Formula & Symmetry & Functional & Remark & ΔE$_{mix}$ vs. Fm$\bar{3}$m AlTe and Fm$\bar{3}$m AlS [meV atom⁻¹] \\
\hline
ordered AlTe$_{0.75}$S$_{0.25}$ & Pm$\bar{3}$m & PET-OMat-S (machine-learned potential) & doubtful: the cell and its end members may not have kept one structure & 72.71 \\